We ran HSE06 on LaY2Cu3O6 (space group C2/m) and found that its ΔE_mix vs. R-3m YCuO2 and R-3m LaCuO2 is 9.380 meV per atom.